1. chalcopyrite AgGaS₂, sodium substituting for gallium, site fraction 1/10: r2SCAN lattice constant a 5.732 Å, lattice constant c 10.64 Å, mean distance from the doped site to its 4 nearest neighbours 2.609 Å, change in volume per atom 1.499 %
2. K4Zn2PbSn in Amm2: PBEsol lattice constant a 6.288 Å, lattice constant b 10.83 Å, lattice constant c 8.181 Å, density 3.654 g/cm³, mean distance to the nearest neighbour 3.138 Å, mean distance from Zn to its 2 nearest neighbours 2.624 Å
3. ordered LaIr₂Ge₁.₅Si₀.₅ in C222, gallium substituting for germanium (4-fold site), site fraction 1/9: r2SCAN lattice constant a 6.028 Å, lattice constant b 6.021 Å, lattice constant c 10.18 Å, mean distance from the doped site to its 4 nearest neighbours 2.493 Å, change in volume per atom 0.002 %
4. Ca2Bi2Se5 in P-3m1, As substituting for Se (next to 3 Bi), 5% As: r²SCAN+D3(BJ) lattice constant a 4.152 Å, lattice constant c 16.51 Å, mean distance from the doped site to its 3 nearest neighbours 2.822 Å, change in volume per atom -0.979 %